First-principles data

monoclinic ordered KScTe0.5Se0.5S (space group Cm) by WC (remark: doubtful: it includes the strain energy of another functional's geometry) -> mixing enthalpy with respect to C2/m KScTeS and C2/m KScSeS 5.176 meV atom⁻¹